Simulation summary

With HSE06 ΔSCF on r2SCAN+rVV10 geometries, we obtain for a surface Zn atom (bonded to 3 O, and to C of the adsorbate; 1.7 Å below the adsorbate-free surface's top heavy atom) beside intact adsorbed Pt(MeCp)Me3 on pristine am-InGaZnO₄ surface (surface coverage 0.86 nm⁻²) (remark: its lab check passed, but had no case like this; one small patch, and a learned potential made the glass; its calibration, in a metal, may not carry over) a Zn 2p3/2 BE (vs. E_vac of the adsorbate-free surface, one-point calibration to experiment) of 1027.54 eV.